{"compound": "AlInCu2SeS3", "space_group": "P1", "method": "r²SCAN's bands fitted to HSE06's (with spin-orbit coupling)", "energy gap E_g of the band structure used, at the HSE06+SOC level [eV]": 1.87}
{"compound": "chalcopyrite MgSiAs2", "space_group": "I-42d", "method": "r²SCAN's bands fitted to HSE06's (with spin-orbit coupling)", "energy gap E_g of the band structure used, at the HSE06+SOC level [eV]": 1.77}
{"compound": "rock-salt MgSe", "method": "r²SCAN's bands fitted to HSE06's (with spin-orbit coupling)", "energy gap E_g of the band structure used, at the HSE06+SOC level [eV]": 2.52}
{"compound": "Sc2YN3", "space_group": "P-3m1", "method": "r²SCAN's bands fitted to HSE06's (with spin-orbit coupling)", "energy gap E_g of the band structure used, at the HSE06+SOC level [eV]": 0.91}
{"compound": "AlScCO", "space_group": "R-3m", "system": "temperature: 900, bands: hse06, carriers: electrons, doping: 19", "method": "r²SCAN's bands fitted to HSE06's (with spin-orbit coupling)", "energy gap E_g of the band structure used, at the HSE06+SOC level [eV]": 1.19}
{"compound": "Mg2ZnBN3", "space_group": "P63/mmc", "method": "r²SCAN's bands fitted to HSE06's (with spin-orbit coupling)", "energy gap E_g of the band structure used, at the HSE06+SOC level [eV]": 2.08}
{"compound": "AuBiSe", "space_group": "Pca21", "method": "r²SCAN's bands fitted to HSE06's (with spin-orbit coupling)", "energy gap E_g of the band structure used, at the HSE06+SOC level [eV]": 0.26}
{"compound": "Al2ZnSe2S2", "space_group": "C2", "method": "r²SCAN's bands fitted to HSE06's (with spin-orbit coupling)", "energy gap E_g of the band structure used, at the HSE06+SOC level [eV]": 3.53}